crystal & symmetry & theory & result & expt. \\
\hline
diamond cubic Si & - & r2SCAN & unit-cell parameter a 5.440 angstrom & a = 5.431 Å (diamond cubic, 300 K) \\
GaAlN2 & Pmn21 & PBE & V/N 11.2 A^3/atom & - \\